With r2SCAN, we obtain for an O atom (bonded to 1 In and 3 Zn; 3.55 Å from the defect) at an O vacancy (charge 0; the missing O was bonded to 1 In, 1 Ga and 1 Zn; nearest metals In at 1.6 Å, Ga at 1.7 Å, Zn at 2.2 Å, Zn at 3.0 Å and Ga at 3.6 Å) in am-InGaZnO4 (remark: such values missed their lab check; a learned potential made the glass; the sign means little, as η is near 1) a ¹⁷O NMR quadrupolar coupling parameter C_Q of -1.05 MHz and a quadrupole asymmetry parameter η of 0.92.